Calculated properties

chalcopyrite-type ZnGeP₂, neutral zinc-site vacancy, 32-atom cell, chemical potentials of the pure elements
functional: PET-OMat-S (machine-learned potential)
ΔEf: 2.75 eV

CdCl2-type CdBr₂, freestanding sheet, 3-layer
functional: LDA
cleaving energy: 0.12 J/m²